tetragonal intermetallic NiCoAl<sub>4</sub> (I422)
functional: DFT-LDA
theoretical band gap: 0.00 eV

cubic Cd<sub>4</sub>Te<sub>3</sub>S (P-43m)
functional: PBE0@PBE
theoretical band gap: 2.09 eV

trigonal cadmium mercury sulfide (CdHgS<sub>2</sub>) (P3m1), (11-20) facet, 6.2 Å thick film
functional: PW91
theoretical band gap: 1.72 eV

monoclinic magnesium lead iodide (MgPb<sub>3</sub>I<sub>8</sub>) (P2/m), isolated sheet, 1L
functional: HSE06@PBE
theoretical band gap: 3.34 eV

hexagonal hafnium telluride (HfTe<sub>2</sub>) (P6<sub>3</sub>mc), isolated sheet, 2L
functional: PBE+D3(BJ)
theoretical band gap: 0.00 eV

ilmenite-type MgTiO<sub>3</sub>
functional: DFT-LDA
theoretical band gap: 3.51 eV
experiment: band gap = 3.7 eV (298 K)

monoclinic ZrHfSiO<sub>6</sub> (P2)
functional: PBE0
theoretical band gap: 7.04 eV

Ni3Fe (I4/mmm), (100) surface, 5.2 Å film
functional: GGA-PBEsol
theoretical band gap: 0.00 eV

tetragonal ZrO<sub>2</sub>, (100) facet, 7.2 Å thick film
functional: HSE06@PBE
theoretical band gap: 5.37 eV
experiment: bulk ZrO2 (tetragonal, P42/nmc): band gap = 5.8 eV

WMoO6 (Pm), sheet, 2 layers
functional: r²SCAN
theoretical band gap: 1.01 eV

cubic intermetallic Ta<sub>3</sub>Mo (Fm-3m)
functional: GGA-PBEsol
theoretical band gap: 0.00 eV

Mg3SSeTe (Imm2), (100) surface, 8.5 Å film
functional: PBE+D3(BJ)
theoretical band gap: 2.34 eV